First-principles data

With r²SCAN, we obtain for an O atom (bonded to 3 Ga; 3.27 Å from the defect) at interstitial H (charge +1; as a hydroxyl; nearest metals Ga at 2.4 Å, Ga at 2.5 Å, Ga at 2.7 Å, Ga at 2.7 Å and In at 3.5 Å) in amorphous indium-gallium oxide (1:5 In:Ga) (remark: not checked against measurements; a learned potential made the glass; includes a lasting rearrangement of the glass; without the cell's charged background, about 0.2 eV higher per unit of positive charge; with the core hole its sign may differ) an O 1s binding energy shift in the initial-state approximation, relative to the O mean in the pristine film of 0.04 eV and a change in the atom's initial-state O 1s binding energy on introducing the defect of -0.07 eV.
Calculations on a substitutional molybdenum atom in cubic diamond (C) (charge 0, spin 1, about Td symmetry, nucleus: C with 4 C at 1.54 to 1.56 Å, 2.96 Å from the atom with the most spin, mean of 12 alike) with r²SCAN on HSE06 geometries (remark: in a test radical the isotropic part was over 25% off the all-electron value) yield a ¹³C Fermi contact term a of -0.22 MHz and a ¹³C anisotropic hyperfine parameter b (A∥ = a + 2b) of 0.68 MHz.
Calculations on C on O's site next to a vacancy of O in HfO2 in Pca21 (charge +3, spin 1/2, on the O site with 3 Hf at a mean 2.10 Å and the O site with 4 Hf at a mean 2.18 Å, about C1 symmetry, nucleus: O with 1 C at 1.40 Å and 3 Hf at 2.07 to 2.61 Å, 1.4 Å from the atom with the most spin) with r²SCAN on HSE06 geometries (remark: the electron may be partly the host's own) yield a ¹⁷O nuclear quadrupole coupling e²Qq/h of -7.10 MHz and a N↑ − N↓ in the atom's Voronoi cell of 0.103 electrons.
Calculations on the SiH2Cl2* → SiHCl2* + H* step on PtSi(011) with Si termination, axes b < a < c, and 5.1 F per nm² preadsorbed (slab cell with a surface area of 1.58 nm²) with harmonic transition-state theory on r²SCAN+rVV10//rev-vdW-DF2 (remark: the same calculation in rev-vdW-DF2 missed its lab check on clean surfaces' barriers) yield a lg(k_fwd/s⁻¹) at 200 °C of 7.0, a lg(k_fwd/s⁻¹) at 300 °C of 7.7, a lg(k_fwd/s⁻¹) at 400 °C of 8.3 and a common logarithm of the rate constant of the back reaction in s⁻¹ per site, at 300 °C and unit coverages of 7.8.
With transition-state theory on r²SCAN+rVV10, we obtain for the reaction OH* + NH3 → NH2* + H2O (surface group's replacement) on a-InGaZnO4 slab with a surface OH concentration of 6.9 per nm² (A_cell = 1.16 nm²) (remark: not checked against measurements; a higher saddle may lie on the way; one patch of a glass that a learned potential made; the barrier may be largely the molecule's release from another site; the products lie above the transition state) a log10 of the rate constant (s⁻¹) for reaction from the adsorbed state at 400 °C of 6.5.
Calculations on the homogeneous gas-phase protolytic reaction between SiCl4 and CH3C(O)OH producing SiCl3OC(CH3)(O) and HCl with PBE0-D3(BJ)//ωB97X-D3(BJ) yield a molar reaction enthalpy Δ_rH at T = 298 K of 5.0 kJ mol⁻¹.
Calculations on an O atom (bonded to 3 Ga; 3.82 Å from the defect) at interstitial H (charge +1; as a hydroxyl; nearest metals Ga at 2.4 Å, Ga at 2.5 Å, Ga at 2.7 Å, Ga at 3.0 Å and Ga at 3.5 Å) in a-Ga2O3 with r²SCAN (remark: not checked against measurements; a learned potential made the glass; includes a lasting rearrangement of the glass; without the cell's charged background, about 0.2 eV higher per unit of positive charge; with the core hole its sign may differ) yield an O 1s binding energy shift in the initial-state approximation, relative to the O mean in the pristine film of -0.29 eV and a change in the atom's initial-state O 1s binding energy on introducing the defect of 0.00 eV.
With RPBE ΔSCF on r²SCAN+rVV10 geometries, we obtain for an F atom (bonded to Nb; F-Nb 1.84 Å) of intact adsorbed NbF5 on bare Cu(111) (coverage 1.14 per nm²) (remark: not checked against measurements; a charge-transfer final state, so the main line may lie higher) a ΔE_B(F 1s) + Φ(adsorbate-free surface), relative to the average over 5 F bonded to Nb in gaseous NbF5 of -2.73 eV.
Calculations on a Zn atom (bonded to 4 O; 2.90 Å from the defect) at interstitial H (charge +1; as a hydroxyl; nearest metals Zn at 2.3 Å, Zn at 2.4 Å, In at 2.5 Å, In at 2.7 Å and Zn at 2.9 Å) in amorphous In-Zn oxide (In:Zn = 1:5) with r²SCAN (remark: not checked against measurements; a learned potential made the glass; without the cell's charged background, about 0.2 eV higher per unit of positive charge; with the core hole its sign may differ) yield a Zn 1s binding energy shift in the initial-state approximation, relative to the Zn mean in the pristine film of 0.07 eV and a change in the atom's initial-state Zn 1s binding energy on introducing the defect of -0.02 eV.
With r²SCAN on HSE06 geometries, we obtain for Co on Hf's site in HfZrO4 in Pc (polar orthorhombic phase, Hf and Zr in alternate (001) planes, charge -3, spin 1, about C1 symmetry, nucleus: Hf with 8 O at 2.03 to 2.88 Å, 4.7 Å from the atom with the most spin) (remark: hardly checked against measurements for such a metal; the isotropic part lacks core polarization) a Hf-177 isotropic HFCC of -0.74 MHz and an axial part (A∥ − A_iso)/2 of the ¹⁷⁷Hf hyperfine tensor of 0.05 MHz.
With ωB97X-D3(BJ), we obtain for gaseous Mo(CO)5(NMe3) (name: pentacarbonyl(trimethylamine)molybdenum) a zero-point vibrational energy of 4.527 eV.
Calculations on As on Si's site next to B on C's site in 4H-SiC in P63mc (4H polytype, charge +1, spin 1/2, on the quasi-cubic site of C and the quasi-cubic site of Si, about C1 symmetry, nucleus: Si with 3 C at 1.87 to 1.90 Å and 1 B at 2.00 Å, 2.0 Å from the atom with the most spin) with PBEsol on HSE06 geometries (remark: probably depends on the cell's size; the isotropic part lacks core polarization) yield an isotropic HFCC of ²⁹Si of -7.51 MHz and a ²⁹Si dipolar hyperfine coupling T (A∥ = a_iso + 2T) of -9.78 MHz.
With r²SCAN+rVV10, we obtain for a gain peak (mostly the Si-O stretch of OH bonded to Si) in the infrared difference spectrum (after less before, reacting groups only, field normal to the surface, 20 cm-1 line width) of the step Mg-O-H* + Hf(NMe2)4 → Mg-O-Hf(NMe2)3* + HNMe2 (earlier: MgCp2 binds at O-H and loses Cp as CpH, then H2O replaces the grafted group's Cp with OH, releasing CpH) on (101)-oriented alpha-cristobalite SiO2 with 4.9 Q3 Si-OH surface sites per nm² (1.6 nm² per periodic cell) (remark: such values missed their lab check in r2SCAN+rVV10; other bonds also changed, which the equation doesn't show; the product may have lower forms) an ω_harm of 998 cm⁻¹.
With r²SCAN, we obtain for manganese diffusion via vacancies in TiB2 in P6/mmm, No. 191 (substituting for Ti, as a complex with a vacant Ti site) a Q_Bader(Mn), lowest-energy state of 0.99 e, a m_Mn, lowest-energy state of 2.88 μB, a relaxation volume in the lowest-energy state of -3.0 Å3, a d_min(Mn-B) in the lowest-energy configuration of 2.33 Å and a d_min(Mn-Ti) in the lowest-energy configuration of 2.99 Å.
Calculations on an individual Ni adatom on the (2×1) reconstruction of Si(100) with all dimer atoms singly Cl-terminated with r²SCAN+rVV10 (remark: the saddle lies beneath the surface) yield a vertical distance above the clean surface's outermost atom at the saddle of the minimum-barrier hop of -2.72 Å and a Bader charge at the transition state for the most favourable hop of -0.84 e.
Calculations on Hf on Si's site next to a vacancy of N in beta-Si3N4 in P63/m (on the N site with 3 Si neighbours at a mean 1.74 Å, net spin 0 μB at charge -1 and 1 μB at charge -2, in a metastable form at charge -1) with HISS (remark: such barriers missed their lab check, and real ones can be far lower) yield a classical electron-capture energy barrier from the crossing of the configuration-coordinate curves, initial charge -1 of 0.23 eV and a Marcus barrier height for electron trapping at the defect with charge -1 of 0.21 eV.